Calculated properties

* ordered Ge0.2Si0.8C in P3m1: SCAN calculated bandgap energy 1.91 eV
* rutile TiO2, under biaxial strain of -0.75% in the (001) plane: PBE lowest zone-centre optic mode frequency (negative when imaginary) -83.95 cm⁻¹